{"formula": "bond scission of adsorbed SiH2Br2 that gives SiH2Br* and Br* on molybdenum (321)", "xc": "r2SCAN+rVV10//rev-vdW-DF2", "remark": "not checked against measurements", "reaction energy at infinite separation of the adsorbed species [eV]": -3.60}
{"formula": "GaAs(110) with Ga–OH and As–H termination, one ligand per top-layer atom", "case": "etch step *Ga + *AsH + HCl(g) + H2O(g) → *Ga-Cl + *AsH-H + H2O(g) (HCl splitting its H-Cl bond over Ga and AsH, with H2O as the proton's relay), cell area 1.35 nm²", "xc": "r2SCAN+rVV10", "remark": "not checked against measurements; other bonds change too; the surface is metastable, as it has a lower form", "reaction energy ΔE = E(separated products) − E(separated reactants), best site found [eV]": -0.24}
{"formula": "Si(100)-(2×1):F with one F on each dimer atom", "case": "etch step (*Si)2SiF2 + Cl(g) → (*Si)SiClF2 + *Si• (Cl• breaking the Si-Si back bond; once the site has reacted with 1 F2), cell area 1.18 nm²", "xc": "r2SCAN+rVV10", "remark": "not checked against measurements; the path was followed in a higher electronic state; without the halogen atom's spin-orbit coupling", "reaction energy with the separated reactants as the zero of energy [eV]": -2.13}
{"formula": "reaction Hf(CH3O)(MeCp)2(NH2)* → Hf(MeCp)2(NH2)* + CH3O* on Hf/N-terminated HfN(100)", "xc": "RPBE//rev-vdW-DF2", "remark": "this method puts whole depositions too far uphill", "reaction energy at infinite separation of the adsorbed species [eV]": 0.10}
{"formula": "elementary step NH3* → NH2* + H* on EtCp-covered Ir(211) (1.6 EtCp nm⁻²)", "case": "A = 1.82 nm²", "xc": "optB88-vdW//rev-vdW-DF2", "remark": "not checked against measurements", "reaction energy at infinite separation of the adsorbed species [eV]": -0.71}
{"formula": "dried amorphous SiO2, with strained, exposed Si and 1.4 free OH per nm²", "case": "reaction O-H* + SiH3(NiPr2) → O-SiH3* + HNiPr2 (first ligand exchange), simulation cell of area 1.45 nm²", "xc": "RPBE//r2SCAN+rVV10", "remark": "not checked against measurements; one patch of a glass that a learned potential made", "reaction energy after byproduct desorption, relative to the separated reactants [eV]": -0.68, "ΔE from infinitely separated reactants to infinitely separated products for the best of the sites tested [eV]": -0.63, "energy change on going from infinitely separated reactants to surface-bound products, before any desorb [eV]": -0.02, "E_des of the gas-phase product [eV]": -0.66}
{"formula": "SiBrI* scission to SiI* + Br* on Si-terminated ZrSi2 (021) (axis convention c < a < b)", "xc": "r2SCAN+rVV10//rev-vdW-DF2", "remark": "not checked against measurements", "reaction energy at infinite separation of the adsorbed species [eV]": -1.03}
{"formula": "H-passivated GaN(000-1), except at the reaction site", "case": "reaction C2H5* + H* → C2H6(g) (recombinative desorption) at two neighbouring top atoms (N-C2H5 and N-H), H coverage of 3/4 monolayer, surface supercell of 1.05 nm²", "xc": "r2SCAN+rVV10", "remark": "not checked against measurements", "ΔE to the non-interacting products (reaction energy) [eV]": 3.83}
{"formula": "the reaction Al(N(CH3)2)2(EtCp)* → Al(N(CH3)2)(EtCp)* + N(CH3)2* on Al-terminated Ni2Al3(10-11)", "xc": "rev-vdW-DF2", "remark": "this method puts whole depositions too far uphill; an adsorbate's ring lies on the surface, and has nearly left its metal", "reaction energy at infinite separation of the adsorbed species [eV]": -0.22}
{"formula": "amorphous-phase Al2O3 with a clean, unfunctionalized surface", "case": "etch step ClF3(g) → ClF2 (on 1 Al and 1 O) + F (on 1 Al) (ClF3 breaking its Cl-F bond), in-plane cell area of 1.11 nm²", "xc": "r2SCAN+rVV10", "remark": "not checked against measurements; a lower product lies off this path; one patch of a glass that a learned potential made", "product energy minus the sum of the isolated reactant energies [eV]": -3.75}
{"formula": "surface reaction CH3CC* → CH2CC* + H* over η2-CuAl(001) (Al/Cu termination, b < c < a setting)", "xc": "r2SCAN+rVV10//rev-vdW-DF2", "remark": "not checked against measurements", "reaction energy at infinite separation of the adsorbed species [eV]": 0.13}
{"formula": "Ge(001)-(2×1) with no spectator adsorbates around the reaction site", "case": "reaction SiH2CH3* → SiH(CH3)* + H* (decomposition of an adsorbed fragment; the group's H moves to a surface Ge atom that is bonded to its site, and its Si atom bonds to a surface Ge atom that is bonded to its site) at neighbouring atoms of two dimers in one row (Ge-SiH2CH3 and Ge-H), surface supercell of 2.56 nm²", "xc": "r2SCAN+rVV10", "remark": "not checked against measurements; the reference surface relaxed to a lower form", "reaction energy for forming the product at the most favorable site found [eV]": -0.09}
{"formula": "reaction Mo((CH3)3CN)2(NH2)* → Mo((CH3)3CN)(NH2)* + (CH3)3CN* on Mo/N-terminated β-Mo2N(001)", "xc": "rev-vdW-DF2", "remark": "this method puts whole depositions too far uphill; the program warned about an electronic state", "reaction energy at infinite separation of the adsorbed species [eV]": -0.13}
{"formula": "reaction Rh(cyclo[CCH2CH2CHCHCH2CH2CH])(acac)* → Rh(acac)* + cyclo[CCH2CH2CHCHCH2CH2CH]* on Rh(100)", "case": "acac: acetylacetonate", "xc": "RPBE//rev-vdW-DF2", "remark": "this method puts whole depositions too far uphill", "reaction energy at infinite separation of the adsorbed species [eV]": 0.43}
{"formula": "reaction Al(MeCp)Cl2* → Al(MeCp)Cl* + Cl* on Al-terminated D023-ZrAl3(110)", "xc": "optB88-vdW//rev-vdW-DF2", "remark": "this method puts whole depositions too far uphill", "reaction energy at infinite separation of the adsorbed species [eV]": 0.02}
{"formula": "decomposition of SiH3CH3* to SiH2CH3* + H* over silicon-terminated Mo3Si(110) with preadsorbed iodine (5.9 atoms/nm²)", "case": "A = 1.35 nm²", "xc": "RPBE//rev-vdW-DF2", "remark": "not checked against measurements", "reaction energy at infinite separation of the adsorbed species [eV]": 0.96}
{"formula": "fragmentation of surface-bound SiF3CH3 into CH3 and SiF3 adsorbates on NiSi(010) (Ni and Si in the terminating layer, unit cell edges b < a < c)", "xc": "optB88-vdW//rev-vdW-DF2", "remark": "not checked against measurements", "reaction energy at infinite separation of the adsorbed species [eV]": -0.59}
{"formula": "clean niobium (110) surface", "case": "reaction WF6 → WF5* + F* (dissociative adsorption), surface supercell of 1.23 nm²", "xc": "rev-vdW-DF2//r2SCAN+rVV10", "remark": "not checked against measurements", "energy change from the separated reactants to the product, at the best site located [eV]": -4.03}
{"formula": "amorphous SiOC (9 at.% C, no H, modeled as Si42C10O64)", "case": "reaction Si-C + H2S → Si-SH + H-C of one molecule with one Si-C bond, attack at Si bearing 3 O and 1 C, at one 1.94 Å bond selected for a low-energy TS, leaving C attached to 4 Si with its other bonds at 106°, 110° and 114° to this one", "xc": "r2SCAN+rVV10", "remark": "this method missed its lab check on reaction energies; the glass is a bond-switching model", "net reaction energy E_rxn (reference: molecule in vacuum and empty glass matrix, negative values favorable) [eV]": -0.30}
{"formula": "reaction Ru(Me-amd)2* + H* → Ru(Me-amd)* + HMe-amd* on Al/Ru-terminated RuAl(110)", "case": "HMe-amd: N,N'-dimethylacetamidine, Me-amd: N,N'-dimethylacetamidinate", "xc": "optB88-vdW//rev-vdW-DF2", "remark": "this method puts whole depositions too far uphill", "reaction energy at infinite separation of the adsorbed species [eV]": 0.81}
{"formula": "reaction TaCp(CO)4* → Ta(cyclo[CCHCHCHCH])(CO)4* + H* on N-terminated ε-TaN(10-11)", "xc": "rev-vdW-DF2", "remark": "this method puts whole depositions too far uphill; an adsorbate's ring lies on the surface, and has nearly left its metal", "reaction energy at infinite separation of the adsorbed species [eV]": -1.45}
{"formula": "reaction H2O* + O* → 2 OH* on Ni-terminated δ-Ni2Si(100) (axes b < a < c) precovered with 15.3 Si per nm²", "case": "A = 1.05 nm²", "xc": "rev-vdW-DF2", "remark": "not checked against measurements", "reaction energy at infinite separation of the adsorbed species [eV]": -0.30}
{"formula": "Al(CH3)3* → Al(CH3)2* + CH3* step on a mixed Al/Rh-terminated RhAl(110) slab carrying 7.9 co-adsorbed CH3 per nm² beforehand", "case": "A = 1.01 nm²", "xc": "optB88-vdW//rev-vdW-DF2", "remark": "this method puts whole depositions too far uphill; an adsorbed state may be short-lived", "reaction energy at infinite separation of the adsorbed species [eV]": 1.48}
{"formula": "reaction CH3C(C)C(C)CH3* → 2 CH3CC* on Ru/Si-terminated CsCl-type RuSi(110) precovered with 14.4 Si per nm²", "case": "A = 0.97 nm²", "xc": "optB88-vdW//rev-vdW-DF2", "remark": "not checked against measurements; the surface itself rearranges; the layer rearranges into a higher form than its reference, and a lower one may exist", "reaction energy at infinite separation of the adsorbed species [eV]": 1.38}